Calculated properties

1. an S vacancy with added Cl near the interface of amorphous SiO2 on monolayer MoS2, 1.5 Å into the monolayer MoS2 from interface 1: HSE06+D3(BJ) (remark: one site in one model) total spin magnetization in charge state -1 2 Bohr magnetons, d_min of the Cl atom (bond to Mo, q = -1) 2.491 Å, IAO charge of the Cl atom, charge state -1 -0.32 e, Hirshfeld spin population of the most spin-polarized atom, Mo, charge state -1 0.76 Bohr magnetons
2. decomposition of adsorbed RuCl₂(CO) to adsorbed RuCl₂ and adsorbed CO on Al/Ru-terminated RuAl(110): r²SCAN+rVV10//rev-vdW-DF2 (remark: the same calculation in rev-vdW-DF2 missed its lab check; the saddle has no imaginary mode on a rigid slab; the saddle is mainly another motion than the bond's breaking; the slab's lower magnetic state isn't used) reaction barrier measured from the adsorbed reactant 0.32 eV
3. amorphous In-Ga oxide (In:Ga = 1:5), Ga atom (bonded to 4 O; 3.84 Å from the defect) at interstitial H (charge +1; as a hydroxyl; nearest metals Ga at 2.4 Å, In at 2.6 Å, Ga at 2.7 Å, Ga at 2.9 Å and Ga at 3.0 Å): HSE06 on r²SCAN geometries (remark: such values missed their lab check; a learned potential made the glass) NQCC C_Q for Ga-71 11.8 MHz
4. SiCl₄* → SiCl₃* + Cl* on Co/Si-terminated CoSi(100) with 3.4 preadsorbed PF₃ per nm², lateral cell area: 1.17 nm²: harmonic transition-state theory on r²SCAN+rVV10//rev-vdW-DF2 (remark: the same calculation in rev-vdW-DF2 missed its lab check on clean surfaces' barriers; any barrier to entering the layer is left out; DFT didn't follow the whole path; the slab's lower magnetic state isn't used; may be too fast, as any rise to the separated fragments isn't counted) log10 of the probability of reaction per impinging gas molecule at 300 °C, provided the layer does not block it -1.2
5. AlMe2(OiPr) adsorbed on bare TiN(111), ending in Ti, coverage 1.08 per nm², reacted: split into AlC5H12O (on Ti) and H (on Ti), 1 C-H bond opened: r²SCAN+rVV10 (remark: this method missed its lab check; the slab's magnetism is unchecked; the slab's magnetism is probably much exaggerated; counts from the monomer, though the vapour can be largely dimers; other products may be lower) ΔE_ads, reactive, from the gas phase (exothermic < 0) -5.09 eV
6. the reaction OC(O)CCO* → CC(O)O* + CO* on Ir(100): harmonic transition-state theory on r²SCAN+rVV10//rev-vdW-DF2 (remark: the same calculation in rev-vdW-DF2 missed its lab check on barriers) log10(k_1/s⁻¹), forward step, T = 200 °C 8.9, log10(k_1/s⁻¹), forward step, T = 300 °C 9.6, log10(k_1/s⁻¹), forward step, T = 400 °C 10.1, log₁₀(k_−1/s⁻¹), reverse step, per site with θ = 1 for each reacting adsorbate, T = 300 °C 0.0
7. diamond-cubic Ge in #227, C-vacancy complex (CGe–VGe), at the measured lattice, charge -1, spin 1/2, about Cs symmetry, nucleus: Ge with 4 Ge at 2.44 to 2.45 Å, 6.43 Å from the atom with the most spin: r²SCAN on HSE06 geometries (remark: sensitive to the k-mesh; the isotropic part lacks core polarization) isotropic hyperfine coupling A_iso of the ⁷³Ge nucleus -2.38 MHz, uniaxial part (A∥ − A_iso)/2 of the Ge-73 hyperfine tensor -0.69 MHz
8. Al-decorated Σ3 (111)[11̄0] STGB of BCC W, replacing W, 5.75 solute atoms per nm²: PBEsol with spin–orbit coupling + Landauer transport (remark: the same calculation in r2SCAN missed its lab check on pure metals' clean boundaries; the solute changed the boundary's structure; may not be converged) excess specific resistance relative to the clean boundary 0.81 fΩ m², resistance–area product (RA) 2.25 fΩ m², R̄ 64.1 %, Landauer conductance divided by cross-sectional area 0.2847 ×10¹⁵ S/m²
9. bare β-Ga2O3(010), surface Ga atom (bonded to 3 O, and to N of the adsorbate; 0.1 Å above the adsorbate-free surface's top heavy atom) beside reacted SiH(NMe2)3 (split into C4H12N2Si (on Ga and O), H (on Ga) and C2H6N (on Ga)), coverage 0.73 per nm²: HSE06 ΔSCF on r²SCAN+rVV10 geometries (remark: its lab check passed, but had no case like this; the surface is metastable, as it has a lower form; other products may be lower) ΔBE(Ga 2p3/2) vs. the substrate peak -0.43 eV
10. wurtzite ZnO in #186, Ru atom occupying a Zn lattice site (RuZn), N↑ − N↓ equivalent to 0 μB at q = +2 and 1 μB at q = +1, higher-lying local minimum at q = +1: HISS (remark: this method missed its lab check) E(2+/+) - E_VBM 2.05 eV, E_CBM - E(2+/+) 1.41 eV
11. Cu in Fm-3m, randomly placed Mo atoms on Cu sites, 2.9 per 100 lattice sites, begun with parallel moments: r²SCAN on PBEsol geometries (remark: this functional tends to overestimate metals' moments; relaxed without spin) density of states at the Fermi level 0.34 states/(eV atom)
12. Mg-Ge co-doped wurtzite AlN with 8.33% Mg and 8.33% Ge on the cation sites, σ = 0, Al₄₀Mg₄Ge₄N₄₈ SQS (one configuration), homogeneous P reversal, wurtzite → h-BN-like → inverted wurtzite: r²SCAN+rVV10 cell volume per cation at the saddle point 19.97 Å3, c/a ratio in the transition-state geometry 1.296, calculated bandgap energy (at the transition state) 2.8 eV
13. Ta-terminated (0001) face of θ-TaN, ordered monolayer of the phosphonic acid C10H6F17O3P (R-PO(OH)2 → RPO3H* + ½ H2, R = 1H,1H,2H,2H-perfluorodecyl), areal density 2.69 nm⁻², 1-molecule supercell: r²SCAN+rVV10 on rev-vdW-DF2 geometries (remark: not checked against measurements) substrate work function before coating 5.24 eV
14. wurtzite AlN in P63mc, Pd on Al's site, charge +1, spin 1, about C3v symmetry: r²SCAN on HSE06 geometries spin population summed over all Al atoms 0.07 electrons, spin population summed over all N atoms 1.13 electrons, spin population summed over all Pd atoms 0.80 electrons
15. atomic O adsorbed on Ru(0001) precovered with 1.9 Me-amd per nm², 1.59 nm² cell, Me-amd: N,N'-dimethylacetamidinate: rev-vdW-DF2 net Bader charge of the adsorbate -0.89 e, ΔΦ_ads 0.00 eV, maximum harmonic vibrational wavenumber of the adsorbate 467 cm⁻¹
16. SiO₂ glass of ordinary density modelled by the bond-switching method, reaction Si-O + HBr → Si-Br + H-O of one molecule with one Si-O bond, for one representative 1.6 Å Si–O bond, attacked Si coordinated by 4 O, leaving O by 2 Si, Si–O–Si angle 155°: r²SCAN+rVV10 (remark: this method missed its lab check on reaction energies; the glass is a bond-switching model; the attacked bond doesn't fully break) ΔG of reaction at 25 °C, 1 bar per gas 2.01 eV, ΔG of reaction at 400 °C, 1 bar per gas 2.61 eV, ΔG of reaction at 900 °C, 1 bar per gas 3.37 eV
17. CoCp2 adsorbed on bare Pt(111), coverage 0.94 per nm², intact: r²SCAN+rVV10 (remark: partly dissociated, with a bond stretched by over 18%) surface distortion energy 0.75 eV, distortion energy of the adsorbate, E_dist,ads 8.67 eV, adsorbate-surface interaction energy relative to the deformed fragments -12.50 eV, E_c^nl contribution to E_ads -1.17 eV
18. CHCHCCHC(a) → CHCHCCC(a) + H(a) on CoSi₂(110)-Co/Si: optB88-vdW//rev-vdW-DF2 (remark: the same calculation in rev-vdW-DF2 missed its lab check) reaction barrier measured from the adsorbed reactant 1.16 eV
19. WC in P-6m2, Zn migration by the vacancy mechanism, on W's site, paired with a vacancy of W: DFT-r2SCAN Bader atomic charge of zinc in the transition-state configuration 0.86 e, Zn magnetic moment at the saddle point 0 Bohr magnetons, saddle-point relaxation volume 0.9 Å3, minimum Zn-C distance at the transition state 2.27 Å, minimum Zn-W distance at the transition state 2.81 Å
20. monoclinic ZrO₂, Ca atom occupying a Zr lattice site adjacent to a Ta atom occupying a Zr lattice site (CaZr–TaZr), charge 0, spin 1/2, about C1 symmetry, nucleus: O with 3 Zr at 2.06 to 2.23 Å, 2.61 Å from the atom with the most spin: DFT-HSE06 (remark: this charge is never the stable one) isotropic hyperfine interaction with the oxygen-17 nucleus -15.6 MHz, anisotropic ¹⁷O hyperfine coupling constant b (A∥ = a + 2b) -12.3 MHz, ¹⁷O C_Q -1.67 MHz, quadrupole asymmetry parameter 0.72, spin-up minus spin-down electron count in the atom's Voronoi cell 0.071 electrons, atomic s spin population ρ_s (PAW sphere) 0.002 electrons
21. Zn-Si co-doped wurtzite Al₀.₇₅Sc₀.₂₅N with 4.17% Zn and 4.17% Si on the cation sites, unstressed, disorder represented by a single Al₃₂Sc₁₂Si₂Zn₂N₄₈ quasirandom cell: HSE06 on r²SCAN+rVV10 geometries (remark: this method missed its lab check) calculated bandgap energy (counting any defect levels) 4.2 eV
22. acid hydrolysis of the Si–N bond in the silicon nitride cluster model Si(NHSiH₃)F₂-NHSiH₃ by H₃O⁺ in aqueous solution, associative pathway, second alternative to the lowest one located, 3 additional explicit waters, etchant concentration 1 mol/L: r²SCAN-D4/SMD//B3LYP-D4 (remark: this method missed its lab check; ωB97M-V's Si-N barriers are far below those from measured etch rates) Gibbs free energy of activation ΔG‡ at 25 °C for the greatest climb from the reactants or any previously reached minimum 55.9 kJ mol⁻¹
23. β-SiC, Pt at an interstitial site (Ptᵢ), net charge +2 e: DFT-PBEsol (remark: from a small supercell, whose images affect the defect strongly) d(Pt–C) to the closest C atom 1.87 Å, Pt–C stretching force constant for the nearest C atom 25.4 eV/Å², platinum–carbon separation for the 2nd to 3rd closest neighbouring carbon atoms 2.15 Å, bond-stretching force constant between platinum and each of its 2nd to 3rd closest carbon atoms 9.6 eV/Å², nearest-neighbor Pt–Si distance (2 Si atoms) 2.20 Å, Pt–Si bond-stretching stiffness for each of the 2 Si atoms closest to Pt 16.2 eV/Å²
24. rutile SnO2 in P42/mnm, Ca on Sn's site, charge -1, spin 1/2, about Cs symmetry: DD-PBE0 on HSE06 geometries spin population summed over all Ca atoms 0.00 electrons, spin population summed over all O atoms 1.02 electrons, spin population summed over all Sn atoms -0.01 electrons